Task: estimate the scalar-relativistic r²SCAN result for an isolated neutral As–Y atom pair (lowest electronic state found, relative to the separate atoms) (remark: not checked against measurements).
Answer: interaction potential at an internuclear distance of 0.7 Å 625.5 eV, interaction potential at an internuclear distance of 0.8 Å 378.9 eV, interaction potential at an internuclear distance of 0.9 Å 242.1 eV, interaction potential at an internuclear distance of 1 Å 159.1 eV, interaction potential at an internuclear distance of 1.1 Å 105.5 eV and interaction potential at an internuclear distance of 1.2 Å 69.73 eV

Q: What does ωB97X-D3(BJ) give for the gas-phase oxidative addition Ir(acac)(CO)2 + SiH4 → IrH(SiH3)(acac)(CO)2 (acac: acetylacetonate)?
A: The Hirshfeld stockholder charge of the first reactant's iridium atom is 0.09 e, the r(Si-H) for the reacting bond of reactant 2 is 1.48 Å, the BO_Mayer(Si–H) of the reacting bond in reactant 2 is 0.96 and the charge on the silicon centre in the second reactant by Hirshfeld partitioning is 0.29 e.

Task: estimate the r2SCAN result for P replacing O (P_O) in InGaZnO4 in P2/m, No. 10 (Ga and Zn ordered in rows, charge +1, on the O site with 2 Ga at 1.90 Å and 2 Zn at 1.99 to 2.34 Å).
Answer: average net Bader charge of 3 oxygen atoms at a distance of 3.2 Å from the defect centre -1.29 e, average net Bader charge of 2 oxygen atoms at a distance of 3.3 Å from the defect centre -1.30 e, Q_O (Bader, single atom at r = 3.4 Å from the defect centre) -1.30 e, Q_O (Bader, single atom at r = 3.5 Å from the defect centre) -1.30 e, average net Bader charge of 2 indium atoms at a distance of 3.9 Å from the defect centre 1.93 e and Q_Ga (Bader, single atom at r = 4.3 Å from the defect centre) 1.89 e

Task: estimate the r²SCAN + T-matrix result for Sn replacing Mg (Sn_Mg) in MgO in Fm-3m, No. 225 (neutral) (remark: not checked against measurements).
Answer: resonant frequency of phonon–defect scattering 3.7 THz

Task: estimate the transition-state theory on r²SCAN+rVV10 result for the reaction Ru(tmm)(CO)3 → Ru(tmm)(CO)2* + CO (Ru(tmm)(CO)3 = tricarbonyl(trimethylenemethane)ruthenium) at a full inhibitor layer of (dimethylamino)trimethylsilane (bound by SiMe3(NMe2) + H* → SiC3H9* + C2H7N; 2.5 per nm²) on amorphous HfO2 with 6.7×10¹⁴ OH/cm² (1.19 nm² cell, gas at 10 Pa) (remark: not checked against measurements; a higher saddle may lie on the way; an unconfirmed saddle; one patch of a glass that a learned potential made; the separated products may be too high; with estimated vibrations).
Answer: log10 of the net turnover frequency in s⁻¹ at 150 °C, neglecting competing reactions -27.8, log10 of the net turnover frequency in s⁻¹ at 250 °C, neglecting competing reactions -22.6 and log10 of the net turnover frequency in s⁻¹ at 350 °C, neglecting competing reactions -19.0

Task: estimate the r²SCAN+rVV10 result for the reaction SiH2Cl2(g) → SiH2Cl* + Cl* (dissociative adsorption; SiH2Cl goes to the Sn atom and Cl to the Si atom) at the two atoms of one dimer (bare Si and bare Sn) on otherwise H-passivated Si(001)-2×1 surface (2.36 nm² cell) (remark: this method missed its lab check on barriers; a barrierless path may exist).
Answer: activation barrier relative to the adsorbed state 0.37 eV, transition state energy with respect to the isolated reactants -0.06 eV, activation energy of the reverse reaction 1.75 eV and overall barrier height, largest energy difference between any state and a later, higher one 0.37 eV

Q: What does r²SCAN+rVV10//rev-vdW-DF2 give for the Si-terminated C49-TiSi2(021) slab (cell edges a < c < b) with adsorbed SiH2F (remark: the same calculation in rev-vdW-DF2 missed its lab check)?
A: The formation energy w.r.t. HF(g) + SiH4(g) + H2(g) is -2.13 eV.

Task: estimate the r²SCAN+rVV10//PBE0-D3(BJ) result for the gas-phase reaction cyclo[CH2CHCHCH2CHCHCHCH] → cyclo[CH2CHCHCHCHCHCHCH] + H.
Answer: enthalpy change for the reaction at 298 K 274.4 kJ/mol